rev-vdW-DF2 gives an ordered monolayer of the alkene C8H8 (C-H* + R-CH=CH2 → C-CH2CH2R*, R = phenyl) on diamond(111) with complete H termination of the top C atoms, one H each (surface density 4.56 molecules per nm², 2 in each cell) (remark: not checked against measurements) a reaction energy per molecule (from the uncoated surface and the gas, negative if favourable) of -0.65 eV and a reaction energy per area (from the uncoated surface and the gas, negative if favourable) of -3.0 eV/nm².

BEEF-vdW on rev-vdW-DF2 geometries predicts that an ordered monolayer of the thiol C18H38S (R-SH → RS* + ½ H2, R = octadecyl) on bare NiAl(110) (3.46 molecules per nm², 2 per cell) (remark: not checked against measurements) has a reaction energy per molecule (from the uncoated surface and the gas, negative if favourable) of -1.91 eV and a work function of the uncoated surface of 4.91 eV.